Ir2Cu (Fm-3m) was studied in PBEsol, where its formation energy equals 0.85 eV per atom.

Nb2CP (P3m1) was studied in PBE, where its density equals 5.617 g/cm³, its mean distance to the nearest neighbour equals 2.167 Å, its lattice constant a equals 3.407 Å, its lattice constant c equals 6.726 Å and its mean distance from the P site to its 4 nearest neighbours equals 2.478 Å. When Nb2CP (P63/mmc) is measured, the density is 7.09 g/cm³ (theoretical density from lattice parameters).

Within PBE, BaMnZn2 (P4/mmm) ((001)-layered antiferromagnetic order) is found to have a lattice constant a of 3.413 Å, a lattice constant c of 7.556 Å, a density of 6.093 g/cm³ and a mean distance to the nearest neighbour of 2.832 Å.

Within PBE, InGaO3 (R32) ((0001) in-plane biaxial strain of +2.4%, no out-of-plane cell relaxation) (remark: doubtful) is found to have a hole mass (harmonic mean over directions) of 2.350 m_e and an energy relative to the unstrained cell of 16.69 meV/atom.